Within MACE-MPA-0+D3(BJ) (machine-learned potential), the RbSnCl3 (100) surface in P21/m, no. 11 (t_film = 22.0 Å) is found to have a surface formation energy of 0.22 J m⁻².

Within HSE06 hybrid DFT, the MgIn2 (010) surface in Cm, no. 8 (t_film = 8.4 Å) (remark: doubtful: it includes the strain energy of another functional's geometry) is found to have a surface formation energy of 0.52 J m⁻².

Within GGA-PBEsol, the In4AlP4Sb (11-20) surface in Cm, no. 8 (t_film = 4.2 Å) is found to have a surface formation energy of 0.48 J m⁻².

the Y2Sc3 (110) surface in I4/mmm, no. 139 (t_film = 4.8 Å) was studied in AM05 (remark: doubtful: it includes the strain energy of another functional's geometry), where its surface formation energy equals 1.18 J m⁻².

The (010) surface of Y6Bi5Te in C2/m (6.6 Å film) was studied in SevenNet-0 (machine-learned potential), where its surface formation energy equals 0.79 J m⁻².

the Ni3Cu2 (10-11) surface in R-3m, no. 166 (t_film = 8.5 Å) was studied in PET-OMat-S (machine-learned potential), where its surface formation energy equals 2.08 J m⁻².

The (110) surface of ZnInSn in F-43m (4.6 Å film) was studied in r2SCAN+rVV10, where its surface formation energy equals 0.65 J m⁻².

The (110) surface of LiAlO2 in I41/amd (5.5 Å film) was studied in GGA-PBEsol, where its surface formation energy equals 1.96 J m⁻².

The (110) surface of AgSnSb in F-43m (4.8 Å film) was studied in r2SCAN meta-GGA, where its surface formation energy equals 0.40 J m⁻².

The (110) surface of AgInSn2 in P4/mmm (4.7 Å film) was studied in MS-B86bl (remark: doubtful: it includes the strain energy of another functional's geometry), where its surface formation energy equals 0.45 J m⁻².

Within r2SCAN+SOC, the Y2C (11-20) surface in P-3m1, no. 164 (t_film = 8.9 Å) (remark: doubtful: it includes the strain energy of another functional's geometry) is found to have a surface formation energy of 1.30 J m⁻².

Within SevenNet-l3i5 (machine-learned potential), the Ru5Pt4 (001) surface in I4/mmm, no. 139 (t_film = 3.8 Å) is found to have a surface formation energy of 1.92 J m⁻².

Within r2SCAN+rVV10, the ScZrSi (100) surface in P4/nmm, no. 129 (t_film = 16.0 Å) is found to have a surface formation energy of 1.82 J m⁻².

Within SCAN+rVV10, the K3H2F (100) surface in Immm, no. 71 (t_film = 9.7 Å) (remark: doubtful: it includes the strain energy of another functional's geometry) is found to have a surface formation energy of 0.42 J m⁻².

the LaSc2NO2 (11-20) surface in P-3m1, no. 164 (t_film = 8.0 Å) was studied in SevenNet-l3i5 (machine-learned potential), where its surface formation energy equals 1.09 J m⁻².

Within GGA-PBEsol, the TiNb (100) surface in P4/nmm, no. 129 (t_film = 13.0 Å) is found to have a surface formation energy of 2.17 J m⁻².